First-principles data

Ti5Si (R32), (10-10) surface, 4.3 Å film
functional: DFT (r2SCAN)
average nearest-neighbor distance ⟨dNN⟩: 2.520 Å
film thickness t from the outermost nuclear positions: 3.208 Å
minimum atomic pair distance r_min: 2.373 Å

tetragonal AlMnV4(110) surface (P4/mmm), 8.4 Å thick
functional: DFT (r2SCAN)
average nearest-neighbor distance ⟨dNN⟩: 2.417 Å
film thickness t from the outermost nuclear positions: 7.089 Å
minimum atomic pair distance r_min: 2.314 Å

tetragonal Co2Fe2Ni(110) surface (I4mm), 3.5 Å thick
functional: DFT (r2SCAN)
average nearest-neighbor distance ⟨dNN⟩: 2.407 Å
film thickness t from the outermost nuclear positions: 1.946 Å
minimum atomic pair distance r_min: 2.347 Å

beta-O3Te(10-10) surface, 4.3 Å thick
functional: hybrid DFT (HSE06)
remark: doubtful: the cells may differ in a second way, such as a distortion that only some of them made, so their differences needn't come from the stated change
average nearest-neighbor distance ⟨dNN⟩: 1.854 Å

hexagonal BaPPd(11-20) surface (P6_3/mmc), 6.2 Å thick
functional: DFT (r2SCAN)
average nearest-neighbor distance ⟨dNN⟩: 2.653 Å
film thickness t from the outermost nuclear positions: 4.431 Å
minimum atomic pair distance r_min: 2.320 Å

trigonal Al2Co3Cu(11-20) surface (P3m1), 3.9 Å thick
functional: DFT (PBEsol)
average nearest-neighbor distance ⟨dNN⟩: 2.367 Å
film thickness t from the outermost nuclear positions: 2.921 Å
minimum atomic pair distance r_min: 2.186 Å

monoclinic AsB2N (C2), isolated sheet, layer number N = 1
functional: r2SCAN+D3(BJ)
average nearest-neighbor distance ⟨dNN⟩: 1.593 Å
distance between the outermost atomic planes: 2.260 Å
a: 4.997 Å
b: 5.100 Å

hexagonal As2SiTi3Zr3(10-10) surface (P-62m), 12.0 Å thick
functional: DFT (r2SCAN)
average nearest-neighbor distance ⟨dNN⟩: 2.642 Å
film thickness t from the outermost nuclear positions: 10.58 Å
minimum atomic pair distance r_min: 2.520 Å

rhombohedral Bi2Cs2HgRb2(11-20) surface (R-3m), 15.9 Å thick
functional: hybrid DFT (HSE06)
average nearest-neighbor distance ⟨dNN⟩: 3.358 Å
film thickness t from the outermost nuclear positions: 13.30 Å
minimum atomic pair distance r_min: 2.752 Å

MgMnAu2 (P4/mmm), (110) surface, 11.3 Å film
functional: DFT (PBEsol)
average nearest-neighbor distance ⟨dNN⟩: 2.721 Å
film thickness t from the outermost nuclear positions: 9.227 Å
minimum atomic pair distance r_min: 2.657 Å

LaSb (P4/mmm), (110) surface, 17.5 Å film
functional: DFT (r2SCAN)
average nearest-neighbor distance ⟨dNN⟩: 3.397 Å
film thickness t from the outermost nuclear positions: 15.06 Å
minimum atomic pair distance r_min: 3.318 Å

Ir8Pt (I4/mmm), (100) surface, 4.1 Å film
functional: DFT (r2SCAN)
average nearest-neighbor distance ⟨dNN⟩: 2.542 Å
film thickness t from the outermost nuclear positions: 2.513 Å
minimum atomic pair distance r_min: 2.468 Å

orthorhombic La2N4W(010) surface (Fddd), 10.6 Å thick
functional: hybrid DFT (HSE06)
average nearest-neighbor distance ⟨dNN⟩: 2.010 Å
film thickness t from the outermost nuclear positions: 9.842 Å
minimum atomic pair distance r_min: 1.844 Å

orthorhombic CuIr2Sc3(100) surface (Cmmm), 9.1 Å thick
functional: DFT (r2SCAN)
average nearest-neighbor distance ⟨dNN⟩: 2.696 Å
film thickness t from the outermost nuclear positions: 7.232 Å
minimum atomic pair distance r_min: 2.651 Å

rhombohedral C4NbTa2V(11-20) surface (R3m), 4.6 Å thick
functional: DFT (r2SCAN)
average nearest-neighbor distance ⟨dNN⟩: 2.115 Å
film thickness t from the outermost nuclear positions: 3.216 Å
minimum atomic pair distance r_min: 2.000 Å

tetragonal ordered CoIn0.2Al0.8(110) surface (P4/mmm), 8.0 Å thick
functional: DFT (r2SCAN)
average nearest-neighbor distance ⟨dNN⟩: 2.439 Å
film thickness t from the outermost nuclear positions: 6.980 Å
minimum atomic pair distance r_min: 2.380 Å

monoclinic CrTiV4(010) surface (C2/m), 4.1 Å thick
functional: DFT (r2SCAN)
average nearest-neighbor distance ⟨dNN⟩: 2.327 Å
film thickness t from the outermost nuclear positions: 2.071 Å
minimum atomic pair distance r_min: 2.284 Å

MgCd3STe3 (R3m), (11-20) surface, 8.9 Å film
functional: hybrid DFT (HSE06)
average nearest-neighbor distance ⟨dNN⟩: 2.668 Å
film thickness t from the outermost nuclear positions: 7.512 Å
minimum atomic pair distance r_min: 2.475 Å

Zr3RuO (Cmcm), (110) surface, 12.6 Å film
functional: DFT (PBEsol)
average nearest-neighbor distance ⟨dNN⟩: 2.313 Å
film thickness t from the outermost nuclear positions: 11.42 Å
minimum atomic pair distance r_min: 2.110 Å

Rb2TeBr4I2 (I4/m), (101) surface, 19.1 Å film
functional: hybrid DFT (HSE06)
average nearest-neighbor distance ⟨dNN⟩: 2.945 Å
film thickness t from the outermost nuclear positions: 16.70 Å
minimum atomic pair distance r_min: 2.685 Å

orthorhombic HgSe(100) surface (Pmn2_1), 9.8 Å thick
functional: hybrid DFT (HSE06)
average nearest-neighbor distance ⟨dNN⟩: 2.624 Å
film thickness t from the outermost nuclear positions: 8.791 Å
minimum atomic pair distance r_min: 2.599 Å

tetragonal CuFe2Zr3(110) surface (P4/mmm), 8.8 Å thick
functional: DFT (r2SCAN)
average nearest-neighbor distance ⟨dNN⟩: 2.605 Å
film thickness t from the outermost nuclear positions: 6.847 Å
minimum atomic pair distance r_min: 2.475 Å

monoclinic SSe5Sn6(010) surface (C2/m), 12.6 Å thick
functional: DFT (r2SCAN)
average nearest-neighbor distance ⟨dNN⟩: 2.737 Å
film thickness t from the outermost nuclear positions: 11.19 Å
minimum atomic pair distance r_min: 2.639 Å

cubic CrSbSe(001) surface (P2_13), 6.3 Å thick
functional: DFT (r2SCAN)
average nearest-neighbor distance ⟨dNN⟩: 2.536 Å
film thickness t from the outermost nuclear positions: 4.203 Å
minimum atomic pair distance r_min: 2.462 Å

MgCo4Ga3 (R-3m), (11-20) surface, 10.1 Å film
functional: DFT (PBEsol)
average nearest-neighbor distance ⟨dNN⟩: 2.417 Å
film thickness t from the outermost nuclear positions: 8.917 Å
minimum atomic pair distance r_min: 2.365 Å

monoclinic Nb2S(100) surface (C2/m), 13.6 Å thick
functional: DFT (r2SCAN)
average nearest-neighbor distance ⟨dNN⟩: 2.558 Å
film thickness t from the outermost nuclear positions: 11.55 Å
minimum atomic pair distance r_min: 2.501 Å

LaCu2, (110) film, about 13 Å thick, with Ag for the outermost Cu
functional: DFT (PBEsol)
average nearest-neighbor distance ⟨dNN⟩: 2.622 Å
distance between the outermost atomic planes: 11.60 Å
minimum distance d_min from a substitution site to any atom in the rest of the slab: 2.533 Å

Co4Cu, thin (110)-oriented layer, ~12 Å thick ({210} of the parent cubic lattice), outermost Co replaced by Pt
functional: DFT (PBEsol)
average nearest-neighbor distance ⟨dNN⟩: 2.441 Å
distance between the outermost atomic planes: 11.05 Å
minimum distance d_min from a substitution site to any atom in the rest of the slab: 2.477 Å

rutile-type CrO2(100) surface, 4.4 Å thick
functional: DFT (r2SCAN)
average nearest-neighbor distance ⟨dNN⟩: 1.801 Å
film thickness t from the outermost nuclear positions: 3.880 Å
minimum atomic pair distance r_min: 1.795 Å

rhombohedral Fe4Mn2Ni(11-20) surface (R-3m), 6.0 Å thick
functional: DFT (PBEsol)
remark: doubtful
average nearest-neighbor distance ⟨dNN⟩: 2.369 Å
film thickness t from the outermost nuclear positions: 4.950 Å
minimum atomic pair distance r_min: 2.320 Å

tetragonal Bi3La(100) surface (I4/mmm), 9.4 Å thick
functional: DFT (r2SCAN)
average nearest-neighbor distance ⟨dNN⟩: 3.258 Å
film thickness t from the outermost nuclear positions: 7.707 Å
minimum atomic pair distance r_min: 3.161 Å

tetragonal Ga2In2Mg(100) surface (P4/mbm), 7.2 Å thick
functional: DFT (r2SCAN)
average nearest-neighbor distance ⟨dNN⟩: 2.802 Å
film thickness t from the outermost nuclear positions: 5.919 Å
minimum atomic pair distance r_min: 2.673 Å